Computed values

compound & space group & case & theory & result \\
\hline
ordered Ga0.2Al0.8P & I-4 & (110)-plane biaxial strain: +0.5% & DFT (PBEsol) & strain energy 0.487 meV per atom; mean in-plane normal stress in the tension-positive convention 0.762 GPa \\
Ba3O7Sr4 & Immm & -1.2% uniaxial strain parallel to [001] & DFT (PBEsol) & strain energy 0.976 meV per atom; longitudinal stress in uniaxial tension (+) or compression (−) -1.412 GPa \\
As2BIn4PSb2 & Cm & (001)-plane biaxial strain: -2.4% & r2SCAN meta-GGA & strain energy 10.84 meV per atom; mean in-plane normal stress in the tension-positive convention -2.762 GPa \\
rock-salt TiN & Fm-3m & +2.4% shear strain between [001] and [110] & PET-OMAD-S (machine-learned potential) & strain energy 2.211 meV per atom; σ_shear 3.138 GPa \\
beta-Sn & - & (100)-plane biaxial strain: +1.6% & MACE-MPA-0 (machine-learned potential) & strain energy 2.578 meV per atom; mean in-plane normal stress in the tension-positive convention 0.819 GPa \\
Ge6SSeTe4 & P3m1 & under biaxial strain of -3% in the (0001) plane, other dimensions fixed & rVV10 & strain energy 17.99 meV per atom; mean in-plane normal stress in the tension-positive convention -3.767 GPa \\
ordered Mg0.4Cd0.6S & Imm2 & (100)-plane biaxial strain: +2% & r2SCAN meta-GGA & strain energy 5.701 meV per atom; mean in-plane normal stress in the tension-positive convention 1.888 GPa \\
Li2MgZnN2 & R3m & +1.5% shear strain between [11-20] and [1-100] & r2SCAN+D4 & strain energy 0.643 meV per atom; σ_shear 1.405 GPa \\
AlP & P42/mnm & (100)-plane biaxial strain: +1% & DFT (PBEsol) & strain energy 1.461 meV per atom; mean in-plane normal stress in the tension-positive convention 1.139 GPa \\
As2Sn2Te5 & P-3m1 & (0001)-plane biaxial strain: +2% & DFT-LDA & strain energy 5.822 meV per atom; mean in-plane normal stress in the tension-positive convention 1.608 GPa \\
Ge2O7ScY & C2 & under biaxial strain of -2.4% in the (001) plane, other dimensions fixed & MACE-MPA-0 (machine-learned potential) & strain energy 15.24 meV per atom; mean in-plane normal stress in the tension-positive convention -7.880 GPa \\
Se3Y2 & C2/m & (001)-plane biaxial strain: +1.5% & PET-OMat-S (machine-learned potential) & strain energy 3.318 meV per atom; mean in-plane normal stress in the tension-positive convention 1.195 GPa \\